{"formula": "Si52N56H16 supercell representing Si-rich amorphous SiN:H with 13 at% H", "case": "reaction Si-Si + H2O → Si-OH + H-Si of one molecule with one Si-Si bond, at one representative 2.34 Å bond, attacked Si coordinated to 3 N and 1 Si, leaving Si coordinated to 2 N and 2 Si at 98°, 118° and 121° to that bond", "xc": "transition-state theory on r2SCAN+rVV10", "remark": "not checked against measurements; the glass is a bond-switching model; leaves out any barrier to the bond's final parting; no tunnelling or back reaction", "log10(A/s⁻¹) at 900 °C (ZPE term included in A)": 13.6}
{"formula": "bare α-Al2O3(0001)", "case": "C atom (in C2F3O2; bonded to 2 O and C) of reacted CF3COOH (split into C2F3O2 (on Al) and H (on O)), coverage 0.73 per nm²", "xc": "r2SCAN ΔSCF on r2SCAN+rVV10 geometries", "remark": "not checked against measurements; other products may be lower", "C 1s chemical shift in the initial-state approximation, referenced to carbon bonded to 2 O and one C in the free CF3COOH molecule [eV]": -0.38}
{"formula": "4-atom ruthenium nucleus on the surface of monolayer MoS2", "case": "lowest-energy structure found, unreacted with the surface", "xc": "PBEsol", "remark": "the same calculation in r2SCAN+rVV10 missed its lab check; rests on an intact structure that is metastable against reacting with the surface", "energy cost of dividing into two surface-bound clusters with 2 and 2 atoms [eV]": 2.67}
{"formula": "amorphous indium-zinc oxide (1:3 In:Zn)", "case": "Zn atom (bonded to 4 O; 3.86 Å from the defect) at interstitial H (charge -1; as a hydroxyl; nearest metals In at 2.3 Å, Zn at 2.4 Å, Zn at 2.6 Å, In at 2.7 Å and Zn at 2.7 Å)", "xc": "LAK on r2SCAN geometries", "remark": "such values missed their lab check; a learned potential made the glass; it may ionize in a larger cell; metals trap two of the electrons, and in HSE06 such forms are almost never as stable as charge +1", "⁶⁷Zn quadrupolar coupling constant C_Q [MHz]": 10.9}
{"formula": "Si(001)-(2×1) with all other surface sites capped by H", "case": "reaction GeH4(g) → GeH3* + H* (dissociative adsorption) at the two atoms of one dimer (bare Ge and bare Ge), 2.36 nm² surface cell", "xc": "r2SCAN+rVV10", "transition-state interatomic distance of the Ge–Ge bond made in the reaction [angstrom]": 2.97, "d(H–Ge) at the TS (bond formed) [angstrom]": 1.67, "R(Ge-H) in the transition-state geometry, bond broken [angstrom]": 1.82, "lower bound on the TS imaginary frequency [cm-1]": 287}
{"formula": "amorphous SiOCN containing 11 atomic percent hydrogen (modeled as Si40O40N18C10H14)", "case": "one CO molecule", "xc": "PBE0-D3(BJ) on r2SCAN+rVV10 geometries", "remark": "not checked against measurements; the glass is a bond-switching model; for the intact gas, which may also react with the glass", "incorporation energy at the lowest-energy site (relative to the isolated gas species, negative if bound, median of 5 supercells) [eV]": -0.38}
{"formula": "α-cristobalite SiO2(101) surface with 4.9 single silanol groups per nm²", "case": "N atom (in C8H22HfN3; bonded to 2 C and Hf; one of 2 alike) of the adsorbed product of the step O-Hf(NEt2)3* + NH3 → O-Hf(NH2)(NEt2)2* + HNEt2 (earlier: Hf(NEt2)4 binds at O-H and loses NEt2 as HNEt2), at a coverage of 0.61/nm²", "xc": "HSE06 ΔSCF on r2SCAN+rVV10 geometries", "remark": "its lab check passed, but had no case like this; the product may have lower forms", "N 1s BE (vs. E_vac of the adsorbate-free surface, one-point calibration to experiment) [eV]": 402.75}
{"formula": "Pt(111)/w-Al0.67Sc0.33N(0001)/Pt(111) capacitor in short circuit", "case": "8 cation planes thick, ordered alloy with zigzag chains of the rarer cation, fcc Pt strained to fit the film, abrupt single-domain model, with 1/3 N added for each outermost cation at its top interface", "xc": "PBEsol on r2SCAN+rVV10 geometries", "remark": "not checked against measurements", "change in mean electron barrier of both interfaces on polarization reversal (P_up − P_down) [eV]": -0.17, "energy of the up-polarized state relative to the down-polarized state [J/m^2]": -0.26}
{"formula": "Zn-doped, O-deficient anatase TiO2 (1 Zn_Ti + 1 V_O in 8 f.u.)", "case": "Cm symmetry, lowest in energy of the configurations tested, zero-stress cell, axes as in ideal anatase (a ≤ b), single domain at constant strain and 0 K", "xc": "LDA", "remark": "the same calculation in r2SCAN+rVV10 missed its lab check; the cell is polar, so this may be a frozen ferroelectric's response", "lowest principal static dielectric constant": 22.5, "middle principal value of the diagonalised static permittivity tensor": 33.3, "maximum principal static relative permittivity": 63.3}
{"formula": "reaction MoH2(cyclo[CCHCHCHCH])(Cp)* → MoH2(Cp)* + cyclo[CCHCHCHCH]* on Si-terminated Mo3Si(110)", "xc": "harmonic transition-state theory on RPBE//rev-vdW-DF2", "log10 of the forward rate constant in s⁻¹ at 200 °C": 6.6, "log10 of the forward rate constant in s⁻¹ at 300 °C": 7.8, "log10 of the forward rate constant in s⁻¹ at 400 °C": 8.7, "lg(k_rev/s⁻¹) at 300 °C, site-normalised, unit coverages": 7.0}
{"formula": "polar orthorhombic HfO2 (S.G. 29, Pca21), 3.12% O site vacancies, uncompensated", "case": "(001) layer strained 0% along both in-plane axes, Hf32O62 cell, single ferroelectric domain, long axis labeled 1, polarized along axis 3 relative to the fluorite structure", "xc": "r2SCAN+rVV10", "electronic (clamped-ion) part of the piezoelectric coefficient e33 [C/m2]": 0.62, "internal-strain contribution to the piezoelectric constant e33 [C/m2]": -2.27, "elastic stiffness coefficient C33, clamped-ion contribution [GPa]": 438}
{"formula": "amorphous InGaZnO_x (In/Ga/Zn molar ratio 3/1/2)", "case": "nearest metal to an H on metal at an O vacancy holding one H (charge +1)", "xc": "r2SCAN", "remark": "such values missed their lab check; a learned potential made the glass; some sites include a lasting rearrangement of the glass", "mean absolute ⁶⁷Zn NQCC (C_Q) across 8 sites where that atom is Zn [MHz]": 17.8, "minimum absolute nuclear quadrupole coupling constant C_Q of zinc-67 among 8 sites where that atom is zinc [MHz]": 7.1, "upper end of the range of ⁶⁷Zn C_Q magnitudes across 8 sites occupied by zinc [MHz]": 34.3, "1σ variation over 8 Zn sites in the unsigned ⁶⁷Zn NMR quadrupolar coupling C_Q [MHz]": 8.1}